r2SCAN gives CoFe6Rh2 (space group I4/mmm, tetragonal) an E_f of -0.2 eV per atom. r2SCAN+rVV10 predicts that CuHg3AlO5 (space group P21) has an E_f of -1.2 eV per atom. r2SCAN gives GaOSr (space group R-3m, rhombohedral) an E_f of -1.9 eV per atom. r2SCAN predicts that As4BaCo2Nb2 (space group Amm2, orthorhombic) (nonmagnetic calculation) has an E_f of -0.6 eV per atom. r2SCAN predicts that Au2MoO6Ru (space group P2_1/m, monoclinic) has an E_f of -1.1 eV per atom. r2SCAN gives AlNi2Ti3 (space group Fd-3m, cubic) an E_f of -0.4 eV per atom. r2SCAN gives In3N (space group R3m, rhombohedral) an E_f of 0.0 eV per atom. r2SCAN predicts that AlInO4Sr (space group Pnma, orthorhombic) has an E_f of -2.7 eV per atom. r2SCAN+rVV10 predicts that Mo3N5SiSn (space group P-31m, trigonal) has an E_f of -0.6 eV per atom. r2SCAN gives Fe4Nb5Pd (space group C2/m, monoclinic) an E_f of -0.1 eV per atom. r2SCAN predicts that Ni2Pd15Sr7 (space group P-3m1, trigonal) has an E_f of -0.6 eV per atom. r2SCAN+rVV10 predicts that GeO7Ru2 (space group Fmmm, orthorhombic) has an E_f of -1.2 eV per atom. r2SCAN gives CoGe2Ni2 (space group P2_1/m, monoclinic) an E_f of -0.2 eV per atom. r2SCAN predicts that IrLa2O6Pd (space group C2/m, monoclinic) has an E_f of -2.2 eV per atom. r2SCAN predicts that Hf2N4Si (space group P2_1/c, monoclinic) has an E_f of -1.5 eV per atom. r2SCAN gives MoAgSi2 (space group P4/nmm) (no spin) an E_f of -0.2 eV per atom. r2SCAN gives GaRuNbO6 (space group P-1) an E_f of -2.1 eV per atom. r2SCAN+U gives LaMo2O6 (space group C2/m, monoclinic) an E_f of -2.6 eV per atom. r2SCAN predicts that C2Sr5Te (space group Cmmm, orthorhombic) has an E_f of -0.1 eV per atom. r2SCAN predicts that Ag3AsSn6 (space group P2/m, monoclinic) has an E_f of 0.0 eV per atom. r2SCAN predicts that NbO5Sc2 (space group Pnnm, orthorhombic) has an E_f of -3.4 eV per atom. r2SCAN predicts that Ag4O5Te (space group I-4m2, tetragonal) has an E_f of -0.5 eV per atom. r2SCAN+rVV10 predicts that V2MoSe6 (space group P3m1) has an E_f of -0.8 eV per atom. r2SCAN predicts that Cr5Ge (space group I4/mmm, tetragonal) has an E_f of 0.0 eV per atom.